When an adlayer of NO on Ir(211) (1.09 nm² cell) is calculated with rev-vdW-DF2, the mean adsorption energy per adsorbate (negative if bound) (12.8 per nm²) is -2.00 eV, the mean adsorption energy per adsorbate (negative if bound) (13.7 per nm²) is -1.89 eV, the mean adsorption energy per adsorbate (negative if bound) (14.6 per nm²) is -1.78 eV and the mean adsorption energy per adsorbate (negative if bound) (16.4 per nm²) is -1.60 eV.
We ran rev-vdW-DF2 on surface-bound NO on the (111) facet of molybdenum (A = 1.2 nm²) and found that its mean adsorption energy per adsorbate (negative if bound) (0.8 per nm²) is -3.55 eV, its mean adsorption energy per adsorbate (negative if bound) (3.3 per nm²) is -3.68 eV, its mean adsorption energy per adsorbate (negative if bound) (7.5 per nm²) is -3.38 eV and its mean adsorption energy per adsorbate (negative if bound) (9.2 per nm²) is -3.17 eV.